First-principles data

crystal, space group, case, functional, remark, result, lab value
potassium iodide, "Immm, no. 71", "Te substituting for I (TeI), 6.25% Te doping, -2.25% biaxial strain in the (110) plane", DFT (PBEsol), -, total spin magnetic moment of the cell 1 Bohr magnetons; maximum local spin moment 0.413 Bohr magnetons, -
Li2BiSbO6, R3, -, SevenNet-l3i5 (machine-learned potential), -, average volume per atom 12.4 Å^3/atom, -
delafossite silver indium oxide, -, "(11-20) face, 8.2 Å thick film", LAK, doubtful: it includes the strain energy of another functional's geometry, surface energy per unit area 1.07 J m⁻², -
GaAlO3, R-3, "N substituting for O, 8.33% N", DFT (PBEsol), -, total spin magnetic moment of the cell 1 Bohr magnetons; maximum local spin moment 0.506 Bohr magnetons, -
Li4BaP2, I41/amd, -, DFT (PBEsol), -, elastic tensor component C13 13.11 GPa; elastic tensor component C33 71.17 GPa; elastic tensor component C44 4.83 GPa, -
molybdenum phosphide, "P-6m2, no. 187", -, DFT (r2SCAN), -, formation energy -0.71 eV atom⁻¹, -
ScGaAl2O6, R3, -, hybrid DFT (HSE06), -, calculated maximum bandgap in the neighbourhood of the Fermi energy 6.317 eV; calculated electronic gap between occupied and empty levels 6.317 eV, -
half-Heusler BiPtGd, -, "Sb substituting for Bi (SbBi), substituted fraction x = 1/8", DFT (PBE), -, total spin magnetic moment of the cell 55.97 Bohr magnetons; maximum local spin moment 6.803 Bohr magnetons, -
α-cristobalite-like carbon dioxide, -, "(001) face, 4.2 Å thick film", hybrid DFT (HSE06), -, calculated minimum vertical band gap 7.589 eV, -
PdHf₂, "I4/mmm, no. 139", "(100) face, 9.8 Å thick film", DFT (PBEsol), -, mean nearest-neighbour distance 2.773 angstrom; geometric slab thickness excluding atomic radii 7.934 angstrom; shortest interatomic contact 2.732 angstrom, -
zinc-blende CdTe, F-43m, "(110) surface, 13.9 Å film", revPBE, -, ionization energy 5.12 eV, "ionisation energy 5.79 eV (single crystal, (110) face, 1x1 surface)"
GaIn₂P₃, "Imm2, no. 44", -, DFT (r2SCAN), -, average volume per atom 23.8 Å^3/atom, -